Calculated properties

Cu4 Ni2 Sb3 Sn3 [No. 155], under biaxial strain of +1% in the (11-20) plane
functional: DFT (r2SCAN)
lowest zone-center optical phonon frequency (negative if imaginary): 76.48 1/cm

TiVTaS6 [P3m1]
functional: r²SCAN+D3(BJ)
lowest zone-center optical phonon frequency (negative if imaginary): 28.16 1/cm

Au2 Ca1 Ga2 Sc1 [No. 164], under an applied pressure of 4 GPa
functional: DFT (r2SCAN)
lowest zone-center optical phonon frequency (negative if imaginary): 72.08 1/cm

Si4 Ta1 Ti3 [No. 6]
functional: DFT (PBEsol)
lowest zone-center optical phonon frequency (negative if imaginary): 141.4 1/cm
dimensionless electron–phonon coupling λ_el-ph: 0.351
conduction-electron mean free path at 300 K: 6.062 nm